Simulation summary

At the r2SCAN on r2SCAN+rVV10 geometries level, a Ti atom (bonded to 4 I) of gaseous titanium tetraiodide (TiI4) (gas phase, single molecule) shows a Bader charge on Ti in the ground state of 1.62 e and a Ti Bader charge (core-hole state, incl. hole charge) of 1.28 e.